Calculations on Ti3Mo2Pd (P4/mmm) with r2SCAN yield an interband ε2 (0.5 eV) of 100, an interband ε2 (0.75 eV) of 75, an interband ε2 (1 eV) of 59, an interband ε2 (1.25 eV) of 37, an interband ε2 (1.5 eV) of 32 and an interband ε2 (2 eV) of 22.

With r2SCAN+U+rVV10, we obtain for Mn2TlCl5 (Cmcm, #63) a field gradient Vzz (Tl) of -7.17 ×10²¹ V/m², a field gradient's asymmetry (Tl) of 0.06, a field gradient Vzz (Mn) of 3.54 ×10²¹ V/m², a field gradient's asymmetry (Mn) of 0.40, a quadrupole coupling size (Mn) of 28.3 MHz and a highest NQR line (Mn) of 8.23 MHz.

Calculations on Sr3BiGaO6 (P21/c) with r2SCAN yield a distance to the next valence band of 0.00 eV.

Calculations on IrAg3F7 (Cm, #8) with r2SCAN yield an elastic constant (C11) of 42.5 GPa, an elastic constant (C12) of 43.9 GPa, an elastic constant (C13) of 39.1 GPa, an elastic constant (C22) of 56.3 GPa, an elastic constant (C23) of 40.3 GPa and an elastic constant (C33) of 64.9 GPa.

Calculations on HfYAs2 (R-3m, #166) with r2SCAN yield a colour CIELAB (L*) of 65, a colour CIELAB (a*) of -1, a colour CIELAB (b*) of -5 and a colour CIELAB (C*) of 6.

Calculations on Pt8LaCa3 (P3m1, #156) with r2SCAN yield an interband ε2 (3 eV) of 14 and an interband ε2 (5 eV) of 5.8.

With r2SCAN+rVV10, we obtain for C5H16CdCl2O9P2 (P-1, #2) a hole mass (at 14° from the normal to the ab plane) of 8.5 m_e, a hole mass (at 23° from a) of 32 m_e and a hole mass (at 21° from [1−10]) of 46 m_e.

Calculations on MnSe2 (R-3m) with HSE06 yield a calculated band gap of 0.0 eV.